DFT results

r2SCAN gives CdP$_3$ [#59] a wavelength at the reflectance minimum of 560 nm and a reflectivity at the dip of 27 %.
r2SCAN predicts that MnFeAl$_2$ [#139] has a wavelength at the reflectance minimum of 420 nm and a reflectivity at the dip of 49 %.
r2SCAN predicts that Ca$_2$Ni$_3$ [#71] has a wavelength at the reflectance minimum of 410 nm and a reflectivity at the dip of 45 %.
r2SCAN predicts that Ca$_7$Sb$_3$N$_2$ [#65] has a wavelength at the reflectance minimum of 720 nm and a reflectivity at the dip of 21 %.
r2SCAN gives BaMg$_6$Ga$_2$ [#123] a wavelength at the reflectance minimum of 620 nm and a reflectivity at the dip of 68 %.
r2SCAN predicts that LaTiAlGe$_2$ [#119] has a wavelength at the reflectance minimum of 450 nm and a reflectivity at the dip of 40 %.
r2SCAN gives La$_2$Ru$_3$Ge [#166] a wavelength at the reflectance minimum of 450 nm and a reflectivity at the dip of 51 %.
r2SCAN gives BaSc$_2$Sn$_2$O [#123] a wavelength at the reflectance minimum of 410 nm and a reflectivity at the dip of 36 %.